Calculated properties

crystal & symmetry & case & functional & remark & result \\
\hline
β-Si3N4(0001) with 6.0 NH2 and 6.0 NH per nm² & - & band of the twist of NH2 bonded to two Si (mixed with the Mo-N stretch of N bonded to Mo and Si; one mode per cell) at the reacting site before the step N-MoCl4* + NH3 → N-MoCl3(NH2)* + HCl (earlier: MoCl5 binds at N-H and loses Cl as HCl; one surface proton had also moved), 1.5 nm² cell & DFT-PBEsol & such values missed their lab check in r2SCAN+rVV10 & ω$_{harm}$ 1110 cm-1 \\
($\bar{1}$11) facet of monoclinic HfO$_{2}$ hydroxylated to 2.3 terminal and 2.3 bridging OH sites per nm² & - & band of the antisymmetric C-H stretch of CH3 bonded to C (2 modes per cell) at the reacting site after the step O-H* + ZnEt2 → O-ZnEt* + C2H6, cell area 1.3 nm² & r2SCAN+rVV10 & such values missed their lab check in r2SCAN+rVV10; the product may have lower forms & intensity-weighted ⟨ν̃_harm⟩ 3036 cm-1; Morse estimate of the anharmonic vibrational wave number 2904 cm-1; ν̃_harm with H replaced by ²H 2246 cm-1 \\
magnesia & Fm$\bar{3}$m, No. 225 & H-vacancy pair (H$_{\mathrm{i}}$–Vac$_{\mathrm{Mg}}$), charge -1, C4v symmetry, local vibrational mode: the highest of 2, mainly a stretch of O-H & DFT-r2SCAN & - & harmonic vibrational wavenumber 3470 cm-1; harmonic vibrational frequency of the deuterated defect (H → D) 2525 cm-1; ω$_{harm}$ (¹⁶O→¹⁸O, one O at 0.98 Å from defect H) 3459 cm-1 \\
gaseous SiHI⁻ & - & doublet, anion of: iodosilylene & ωB97X-D3(BJ) & - & harm. freq. (mode 1/3, ascending) 270 cm-1; harm. freq. (mode 2/3, ascending) 687 cm-1; harm. freq. (mode 3/3, ascending) 1956 cm-1 \\
amorphous Al2O3 with 7.2 OH per nm² & - & band of the bend of OH bonded to Al (the lower in wavenumber of 2 such; one mode per cell), 1.1 nm² cell & r2SCAN+rVV10 & such values missed their lab check in r2SCAN+rVV10; one small patch, and a learned potential made the glass; less sure, as it couples to atoms that were held & ω$_{harm}$ 660 cm-1 \\
otherwise H-terminated Si(111) & - & band of the Si-Si stretch of SiH bonded to two Cl and Si (mixed with the motion of the slab's own bonds; symmetric Si-Cl stretch of Cl bonded to Si; one mode per cell) at the reacting site after the step SiH2Cl2(g) → SiHCl2* + H* (at two neighbouring top atoms (bare Si and bare Si)), cell area 1.2 nm² & rev-vdW-DF2 & the product may have lower forms; less sure, as it couples to atoms that were held & ω$_{harm}$ 416 cm-1 \\
gaseous SbOF2⁺ & - & triplet, cation of: difluorooxoantimony & ωB97X-D3(BJ) & a ground state's spin is unsure & harm. freq. (mode 1/6, ascending) 100 cm-1; harm. freq. (mode 2/6, ascending) 118 cm-1; harm. freq. (mode 3/6, ascending) 222 cm-1; harm. freq. (mode 4/6, ascending) 234 cm-1; harm. freq. (mode 5/6, ascending) 716 cm-1; harm. freq. (mode 6/6, ascending) 730 cm-1 \\
amorphous SiO$_{2}$ slab bearing 4.1 OH per square nanometer of surface & - & band of the antisymmetric Si-O stretch of O bonded to two Si (one mode per cell) at the reacting site after the step O-H* + SiH2I2 → O-SiH2I* + HI, cell area 1.5 nm² & DFT-PBEsol & such values missed their lab check in r2SCAN+rVV10; one small patch, and a learned potential made the glass; the product may have lower forms & ω$_{harm}$ 1130 cm-1 \\
wurtzite gallium(III) nitride & P6$_{3}$mc, No. 186 & H-Be pair (H$_{\mathrm{i}}$–Be$_{\mathrm{Ga}}$), charge 0, C3v symmetry, local vibrational mode: the 2nd highest of 5, shared by the defect's H and Be, 2-fold degenerate & HSE06 at r2SCAN's lattice & - & harmonic vibrational wavenumber 839 cm-1 \\
bare Mo(110) surface & - & band of the rock of CH3 bonded to C (mixed with the twist of CH2 bonded to C and S; the higher in wavenumber of 2 such; one mode per cell) at the reacting site after the step EtSH → SEt* + H* (EtSH dissociates at a bond to H), cell area 1.1 nm² & rev-vdW-DF2 & such values missed their lab check in r2SCAN+rVV10; the product may have lower forms & ω$_{harm}$ 1208 cm-1 \\
wurtzite aluminum nitride & - & N-Hf pair (N$_{\mathrm{i}}$–Hf$_{\mathrm{Al}}$), charge -2, Cs symmetry, local vibrational mode: the highest of 3 & HSE06 at r2SCAN's lattice & - & ω$_{harm}$ (72-site cell, 1 k-point) 1073 cm-1 \\
H-terminated Ge(100)-(2×1) (one H per dimer atom) & - & band of the symmetric C-H stretch of CH2 bonded to C and N (2 modes per cell) at the reacting site after the step Ge-H* + Hf(NEtMe)4 → Ge-Hf(NEtMe)3* + HNEtMe, cell area 1.3 nm² & rev-vdW-DF2 & the product may have lower forms & intensity-weighted ⟨ν̃_harm⟩ 2844 cm-1 \\
gaseous PdF3⁺ & - & singlet, cation of: palladium trifluoride & ωB97X-D3(BJ) & a ground state's spin is unsure & harm. freq. (mode 1/6, ascending) 131 cm-1; harm. freq. (mode 2/6, ascending) 153 cm-1; harm. freq. (mode 3/6, ascending) 157 cm-1; harm. freq. (mode 4/6, ascending) 722 cm-1; harm. freq. (mode 5/6, ascending) 728 cm-1; harm. freq. (mode 6/6, ascending) 729 cm-1 \\
gaseous Ag(CO) & - & name: carbonylsilver & ωB97X-D3(BJ) & - & harm. freq. (mode 1/3, ascending) 92 cm-1; harm. freq. (mode 2/3, ascending) 164 cm-1; harm. freq. (mode 3/3, ascending) 2198 cm-1 \\
4H-SiC & P63mc & interstitial O, 4H polytype, charge 0, Cs symmetry, local vibrational mode: the only one, an asymmetric C-O-Si stretch & RPBE at r2SCAN's lattice & - & harmonic vibrational wavenumber 1233 cm-1 \\
bare W(110) surface & - & band of the in-plane vibration of H bonded to three W (the lower in wavenumber of 2 such; 2 modes per cell) at the reacting site after the step H2 → H* + H* (H2 dissociates at a bond to H), cell area 1.1 nm² & DFT-PBEsol & such values missed their lab check in r2SCAN+rVV10; the product may have lower forms & intensity-weighted ⟨ν̃_harm⟩ 795 cm-1 \\